Calculated properties

compound; system; theory; remark; result
an α-In2Se3-type monolayer of AlInSe2Te (Se-Al-Te-In-Se from the bottom); the polar form is the one with its fourfold metal below, second-lowest form kept from a search in a 2×2 cell, on the polar form's lattice, space group P1; r2SCAN+rVV10; "not checked against measurements; only roughly relaxed, and may have returned to the polar or another known form"; "ΔE_tot w.r.t. the polar polymorph -10.00 meV per 5-atom cell; magnitude of the electrostatic potential step across it 0.28 V; vertical distance between the topmost and bottommost atoms 7.52 Å"
H at an O vacancy site in amorphous Ga Sn oxide with Ga and Sn in the atomic ratio 1:1; Fermi level at the conduction band minimum, against ½O2 and ½H2; HISS; "a learned potential made the glass; not checked against measurements; some of its traps are shallow in r2SCAN, and may ionise in a larger cell; at some sites another trap is over 1 eV lower"; formation energy spread (1σ) over sites at charge -1 0.73 eV
gaseous Si(OMe)2(OtBu); name: (tert-butoxo)dimethoxosilicon; G0W0@ωB97X-D3(BJ)//ωB97X-D3(BJ); not checked against measurements; "ionisation energy of occupied level 7, counted from the highest, degenerate levels grouped 12.3 eV; ionisation energy of occupied level 8, counted from the highest, degenerate levels grouped 12.8 eV; ionisation energy of occupied level 9, counted from the highest, degenerate levels grouped 13.2 eV; ionisation energy of occupied level 10, counted from the highest, degenerate levels grouped 13.7 eV; ionisation energy of occupied level 11, counted from the highest, degenerate levels grouped 14.2 eV; ionisation energy of occupied level 12, counted from the highest, degenerate levels grouped 15.2 eV"
monoclinic hafnium oxide; complex of an O vacancy and a Ca substitutional on Hf, on the O site with 3 Hf neighbours at a mean 2.08 Å, net spin 0 μB at charge +2 and 1 μB at charge +1, in a metastable form at charge +2; HSE06 hybrid DFT; "may be a broken-symmetry spin state; one charge is never the lowest (negative U); the host itself traps this carrier about as well"; "transition level ε(2+/+) measured from the VBM 0.26 eV; transition level ε(2+/+) measured down from the CBM 5.46 eV"